{"compound": "tetragonal Nb3B2", "space_group": "P4/mbm", "system": "point defect Mg_Nb (12-fold site), site fraction 1/18", "method": "r2SCAN+rVV10", "substitution energy [eV]": 1.56}
{"compound": "cubic Fe14CoPt", "space_group": "Pm-3m", "system": "neutral point defect V_Fe (site 1 of 3), supercell of 32 atoms", "method": "r2SCAN meta-GGA", "mean outward shift of the defect site's first shell of neighbours [Å]": -0.092, "largest shift of a host atom [Å]": 0.092}
{"compound": "Ni2AuInSb", "space_group": "P3m1", "system": "(11-20) surface, 8.5 Å film", "method": "HSE06 hybrid DFT", "remark": "doubtful: it includes the strain energy of another functional's geometry", "surface energy [J/m2]": 1.03}
{"compound": "Co3Pt4Ni", "space_group": "I4/mmm", "method": "DFT (PBEsol)", "density of states within about 0.4 eV of the Fermi level [states/eV per atom]": 1.212, "spin polarisation near the Fermi level [%]": -48.76, "largest spin moment on one atom [μB]": 1.909}
{"compound": "monoclinic W2Mo3S6Se4", "space_group": "Cm", "system": "nanosheet, 1 layer thick", "method": "optB88-vdW", "remark": "doubtful", "hole mass (harmonic mean over directions) [m_e]": 0.531}
{"compound": "tetragonal ScFe4Si2(001) surface", "space_group": "P42/mnm", "system": "9.3 Å thick layer", "method": "HSE06 hybrid DFT", "remark": "doubtful", "work function [eV]": 4.40}
{"compound": "orthorhombic PtAu4Ag", "space_group": "Cmmm", "method": "r2SCAN meta-GGA", "lattice constant a [Å]": 4.170, "lattice constant b [Å]": 11.94, "lattice constant c [Å]": 4.109}
{"compound": "HfNb3C2N2", "space_group": "Cm", "method": "HSE06 hybrid DFT", "density of states within about 0.2 eV of the Fermi level [states/eV per atom]": 0.302}
{"compound": "orthorhombic Ca5Si2Bi", "space_group": "Fmmm", "system": "neutral point defect V_Bi, pure-element reservoirs, 32-atom supercell", "method": "DFT (PBEsol)", "formation energy [eV]": 3.18}
{"compound": "monoclinic Y6AsN2S2(110) surface", "space_group": "C2/m", "system": "10.6 Å thick layer", "method": "HSE06 hybrid DFT", "work function [eV]": 2.80}
{"compound": "SrLaAsS", "space_group": "R3m", "system": "(11-20) surface, 6.5 Å film", "method": "HSE06 hybrid DFT", "surface energy [J/m2]": 1.04}
{"compound": "Rh2WO6", "space_group": "P42/mnm", "method": "BLYP", "density of states within about 0.4 eV of the Fermi level [states/eV per atom]": 0.302}
{"compound": "tetragonal ordered Ti2Ge0.5Si0.5(101) surface", "space_group": "P4/mcc", "system": "9.6 Å thick layer", "method": "N12", "density of states within about 0.2 eV of the Fermi level [states/eV per atom]": 0.924}
{"compound": "Bi5SbSe3Te6", "space_group": "Cm", "system": "sheet, 2 layers", "method": "rev-vdW-DF2", "calculated band gap [eV]": 0.44}
{"compound": "alpha-MnMoO4", "space_group": "C2/m", "system": "point defect Al_Mn (site 2 of 2), 12.5% Al-doped", "method": "r2SCAN+rVV10", "remark": "not the ground state; doubtful: the cell isn't fully relaxed", "calculated widest gap near the Fermi level [eV]": 1.364, "calculated gap between filled and empty levels [eV]": 0.000}
{"compound": "monoclinic In3N2As", "space_group": "Cm", "system": "neutral point defect V_In (site 4 of 6), supercell of 36 atoms", "method": "r2SCAN+D4", "density of states within about 0.4 eV of the Fermi level [states/eV per atom]": 0.246}
{"compound": "trigonal In4P2AsSb(11-20) surface", "space_group": "P3m1", "system": "10.7 Å thick layer", "method": "vdW-DF2", "remark": "doubtful: it includes the strain energy of another functional's geometry", "surface energy [J/m2]": 0.36}
{"compound": "orthorhombic Ba2SrAg(100) surface", "space_group": "Pnma", "system": "8.5 Å thick layer", "method": "r2SCAN+SOC", "work function [eV]": 2.21}
{"compound": "monoclinic Zn2SiO5", "space_group": "Cm", "system": "point defect Cu_Zn, site fraction 1/8", "method": "r2SCAN+D3(BJ)-ATM", "net spin moment of the cell [μB]": 1, "largest spin moment on one atom [μB]": 0.647}
{"compound": "cubic PuRh3", "space_group": "Pm-3m", "system": "neutral point defect Pu_Rh, 32-atom cell, Pu-rich growth conditions", "method": "SevenNet-0 (machine-learned potential)", "formation energy [eV]": 0.18}
{"compound": "monoclinic Fe5Pb", "space_group": "P2/m", "method": "PBEsol+DMFT", "largest lasting moment of a d shell in the paramagnet [μB]": 2.336, "largest instantaneous moment of a d shell [μB]": 2.597}
{"compound": "Al3In2GaP4As2", "space_group": "Cm", "method": "MACE-MPA-0 (machine-learned potential)", "bulk modulus [GPa]": 78}
{"compound": "Sn4S7Te", "space_group": "Pm", "method": "optB88-vdW", "density of states within about 0.4 eV of the Fermi level [states/eV per atom]": 0.145}
{"compound": "tetragonal ScZn2Ga", "space_group": "P4/mmm", "system": "neutral point defect Sc_Zn, pure-element reservoirs, 32-atom supercell", "method": "DFT (PBEsol)", "formation energy [eV]": 0.22}